Simulation summary

Compound & System & Functional & Remark & High-frequency relative permittivity ε$_{∞}$ perpendicular to c & Electronic contribution-only relative permittivity ε$_{∞}$,33, 3 ∥ c \\
\hline
Sc-substituted wurtzite AlN (33.3% cation-site substitution) & (0001) growth plane, 0% biaxial strain, disorder represented by a single quasi-random Al$_{32}$Sc$_{16}$N$_{48}$ supercell & LDA & the same calculation in r2SCAN+rVV10 missed its lab check & 5.35 & 5.66 \\
wurtzite Al$_{0.75}$Sc$_{0.25}$N:C,O (2.08% C and 2.08% O on an anion-site basis) & fully relaxed Al$_{36}$Sc$_{12}$CN$_{46}$O supercell, one special quasi-random structure & PBEsol & the same calculation in r2SCAN+rVV10 missed its lab check & 5.22 & 5.61 \\
wurtzite GaN with Dy on 33.3% of the cation sites & stress-free, one quasi-random Ga32Dy16N48 cell & r2SCAN+rVV10 & this method missed its lab check & 6.10 & 6.15 \\
La-substituted wurtzite Ga$_{0.75}$Sc$_{0.25}$N (2.08% cation-site substitution) & fully relaxed Ga$_{35}$Sc$_{12}$LaN$_{48}$ supercell, one special quasi-random structure & LDA & the same calculation in r2SCAN+rVV10 missed its lab check & 6.19 & 6.33 \\
Sr-Zr co-doped wurtzite GaN with 4.17% Sr and 4.17% Zr on the cation sites & fully relaxed Ga$_{44}$Sr$_{2}$Zr$_{2}$N$_{48}$ supercell, one special quasi-random structure & r2SCAN+rVV10 & this method missed its lab check & 5.62 & 5.80 \\
wurtzite-structure Al$_{0.75}$Sc$_{0.25}$N with 12.5% cation-site occupancy by hafnium and 4.17% charge-compensating metal-site vacancies & fully relaxed Al$_{28}$Sc$_{12}$Hf$_{6}$N$_{48}$ supercell, one special quasi-random structure & r²SCAN & the same calculation in r2SCAN+rVV10 missed its lab check & 5.17 & 5.46 \\
Ca-Hf co-doped wurtzite Al$_{0.75}$Sc$_{0.25}$N with 8.33% Ca and 8.33% Hf on the cation sites & fully relaxed Al$_{28}$Sc$_{12}$Hf$_{4}$Ca$_{4}$N$_{48}$ supercell, one special quasi-random structure & r2SCAN+rVV10 & this method missed its lab check & 5.13 & 5.39 \\
Mg-Ta co-doped wurtzite GaN with 4.17% Mg and 2.08% Ta on the cation sites & fully relaxed Ga$_{45}$Mg$_{2}$TaN$_{48}$ supercell, one special quasi-random structure & r2SCAN+rVV10 & this method missed its lab check & 5.43 & 5.61 \\
wurtzite AlN with Be on 12.5% of the cation sites and Si on 12.5% of the cation sites & stress-free, one quasi-random Al36Be6Si6N48 cell & r2SCAN+rVV10 & this method missed its lab check & 4.27 & 4.48 \\
wurtzite AlN alloyed with Mg at 8.33% of the metal sites and O at 8.33% of the non-metal sites & fully relaxed Al$_{44}$Mg$_{4}$N$_{44}$O$_{4}$ supercell, one special quasi-random structure & LDA & the same calculation in r2SCAN+rVV10 missed its lab check & 4.34 & 4.55 \\
wurtzite Al$_{0.67}$Sc$_{0.33}$N alloyed with Zn at 4.17% of the metal sites and O at 4.17% of the non-metal sites & fully relaxed Al$_{30}$Sc$_{16}$Zn$_{2}$N$_{46}$O$_{2}$ supercell, one special quasi-random structure & r²SCAN & the same calculation in r2SCAN+rVV10 missed its lab check & 4.95 & 5.23 \\
wurtzite GaN with Mg on 8.33% of the cation sites and Hf on 8.33% of the cation sites & stress-free, one quasi-random Ga40Mg4Hf4N48 cell & PBEsol & the same calculation in r2SCAN+rVV10 missed its lab check & 5.99 & 6.22 \\